Simulation summary

tetragonal SrMn₂Ge (P4/nmm) was studied in r²SCAN, where its volume equals 22 A^3/atom.

Within r²SCAN+rVV10, rhombohedral GeSb₂S₄ (R3̄m) is found to have a volume of 23 A^3/atom.

tetragonal ScBP₂ (I4̄2d) was studied in r²SCAN, where its volume equals 15 A^3/atom.

Within r²SCAN, Co2ZrGe (Fm-3m) is found to have a volume of 14 A^3/atom.

orthorhombic YW₄B (Pmmn) was studied in r²SCAN, where its volume equals 16 A^3/atom.

Cu2Ga2TaSe5 (C2/m) was studied in r²SCAN+rVV10, where its volume equals 21 A^3/atom.

monoclinic GaZrO₄ (C2/m) was studied in r²SCAN+rVV10, where its volume equals 12 A^3/atom.

Within r²SCAN+rVV10, monoclinic Y₂VTe₅ (C2/m) is found to have a volume of 32 A^3/atom.

Within r²SCAN+U, monoclinic Ca₂MgFeSi₄O₁₂ (C2) is found to have a volume of 11 A^3/atom.

SrCu3Al2Os2O12 (Pn-3) was studied in r²SCAN+U, where its volume equals 10 A^3/atom.

monoclinic Zn₂Ga₂O₅ (C2/m) was studied in r²SCAN, where its volume equals 10 A^3/atom.

monoclinic Li₃MnO₂F₂ (Cc) was studied in r²SCAN+U, where its volume equals 9 A^3/atom.